Calculated properties

When RhBa2P in Amm2, No. 38 is calculated with r2SCAN+rVV10, the average Bader volume of Ba is 28.6 Å³, the average Bader volume of Rh is 28.1 Å³ and the average Bader volume of P is 27.9 Å³.

When Ca(SCN)2·2H2O in Pnma, No. 62 is calculated with r2SCAN+rVV10, the average Bader volume of Ca is 12.2 Å³, the average Bader volume of C is 11.3 Å³, the average Bader volume of O is 16.3 Å³, the average Bader volume of N is 21.0 Å³, the average Bader volume of H is 2.3 Å³ and the average Bader volume of S is 27.7 Å³.

We ran r²SCAN on ZrNi4Ga in F-43m and found that its average Bader volume of Zr is 12.8 Å³, its average Bader volume of Ni is 12.3 Å³ and its average Bader volume of Ga is 14.2 Å³.

When Sc3Ni2CuZn3 in P-62m is calculated with r²SCAN, the average Bader volume of Sc is 11.1 Å³, the average Bader volume of Ni is 19.5 Å³, the average Bader volume of Cu is 15.9 Å³ and the average Bader volume of Zn is 17.1 Å³.

When Ba12As5N2 in C2/m, No. 12 is calculated with r2SCAN+rVV10, the average Bader volume of Ba is 35.4 Å³, the average Bader volume of As is 50.6 Å³ and the average Bader volume of N is 21.6 Å³.

We ran r²SCAN on AlLiP4O12 in Pbcn, No. 60 and found that its average Bader volume of Li is 3.3 Å³, its average Bader volume of Al is 3.1 Å³, its average Bader volume of P is 2.8 Å³ and its average Bader volume of O is 16.9 Å³.

When CaGa2Bi in P4/mmm is calculated with r²SCAN, the average Bader volume of Ca is 14.1 Å³, the average Bader volume of Ga is 24.4 Å³ and the average Bader volume of Bi is 33.8 Å³.

When Cu3Ni12V in P4/mmm, No. 123 is calculated with r²SCAN, the average Bader volume of V is 8.9 Å³, the average Bader volume of Ni is 10.9 Å³ and the average Bader volume of Cu is 10.5 Å³.

When RhRuCr4 in F-43m, No. 216 is calculated with r²SCAN, the average Bader volume of Cr is 10.0 Å³, the average Bader volume of Ru is 16.5 Å³ and the average Bader volume of Rh is 16.4 Å³.

We ran r2SCAN+U on MnCaO3 in Imma, No. 74 and found that its average Bader volume of Ca is 11.0 Å³, its average Bader volume of Mn is 6.5 Å³ and its average Bader volume of O is 11.4 Å³.

When Au2Ag3Ca2 in C2/m, No. 12 is calculated with r²SCAN, the average Bader volume of Ca is 14.0 Å³, the average Bader volume of Ag is 22.3 Å³ and the average Bader volume of Au is 28.8 Å³.

When Rh2SrGeAs in I4mm, No. 107 is calculated with r²SCAN, the average Bader volume of Sr is 18.0 Å³, the average Bader volume of Rh is 19.1 Å³, the average Bader volume of Ge is 18.7 Å³ and the average Bader volume of As is 21.0 Å³.